Crystal	Symmetry	Case	Theory	Remark	Formation energy per atom [eV per atom]	lab value
InSbTe₂	P4/mmm	-	DFT (PBEsol)	doubtful	-0.15	-
HfMo₂N	Cmmm	-	MS2	doubtful: it includes the strain energy of another functional's geometry	-0.43	-
Al3GaP2N2	I4/mmm	-	r2SCAN meta-GGA	-	-0.13	-
Rb₂CdO₂	I4/mmm	-	DFT-LDA	-	-1.37	-
Mg₂BiSbO₆	R-3	-	DFT-LDA	-	-1.94	-
Ti₂SeO	P-62m	-	BEEF-vdW	-	-1.34	-
YGa₃	Pm-3m	-	TM	-	-0.61	-
ordered SnS₀.₅Te₁.₅	Cm	-	PET-MAD-S 1.6 (machine-learned potential)	doubtful: it includes the strain energy of another functional's geometry	-0.16	-
Pd2AuCu3	P4/mmm	-	PET-OMAD-S (machine-learned potential)	-	-0.10	-
wurtzite CdO	P63mc	started as Cmc21	RPA@r2SCAN	-	-1.18	CdO (monteponite, Fm-3m): formation enthalpy = -61.7 kcal/mol, or -1.34 eV/atom (298 K)
In6N2P2SbAs	P1	-	r2SCAN meta-GGA	-	-0.13	-
CdBe₅S₅Se	P3m1	-	r2SCAN+D3(BJ)	doubtful: it includes the strain energy of another functional's geometry	-1.07	-